Simulation summary

| compound | system | method | defect bond length d_H-As from a single-k-point calculation in the 64-site supercell [Å] |
|---|---|---|---|
| CuAu-type InGaAs2 | Ga monovacancy next to a H interstitial, ordered model with (001) planes alternately In and Ga (mostly random in practice), defect charge -2, symmetry Cs | PBEsol at r2SCAN's lattice | 1.534 |